Computed values

According to rVV10, a neutral S vacancy (site 2 of 5) in Hf4ZrS10 (P-3m1) (60-atom cell) (remark: doubtful: the moment doesn't fit the electron count, so bands are partly filled on this k-mesh) has a net spin magnetisation per cell of 1.192 μB and a largest atomic spin magnetic moment of 0.104 μB.

According to MACE-MPA-0 (machine-learned potential), a (010)-oriented surface of SnPb$_4$Se$_2$Te$_3$ (Imm2, no. 44) (9.5 Å thick film) has an E$_{surf}$ of 0.18 J/m^2.